DFT results

| Crystal | Symmetry | System | Theory | Remark | Result |
|---|---|---|---|---|---|
| SrBi2Te4 | R-3m | Br on Te's site | a hydrogen-like model (on r2SCAN+rVV10's band mass) | a hydrogen-like estimate | min(E_T − E_V, E_C − E_T) for the deepest defect level in HSE06 0.00 eV; HSE06 bromine donor ionization energy 0.00 eV |
| Co3B | Pnma | - | r2SCAN | - | formation energy -0.1 eV/atom |
| monoclinic BiSe2 | C2/m | - | optB86b-vdW | - | magnetic moment 0.0 μB per atom |
| monoclinic Sn3(P2O7)2 | P21/c | - | HSE06 | - | calculated smallest valence-to-conduction band separation at the same k-point 4.98 eV; calculated fundamental gap including spin–orbit effects 4.92 eV; mass density 3.70 g/cc; energy relative to competing phases 35 meV atom⁻¹ |
| monoclinic TiNb2Te6 | C2/m | - | r2SCAN+D4 | - | mean atomic volume 28 A^3/atom |
| La4Sb2O | I4/mmm | (112) surface | r2SCAN+rVV10 | - | E_vac − E_F 3.0 eV |
| rhombohedral CaY3Ir8 | R3m | - | r2SCAN | - | compression modulus 205 GPa |
| (101) orthorhombic PmBi2 surface | Pnma | - | r2SCAN | - | surface energy 0.5 J/m2 |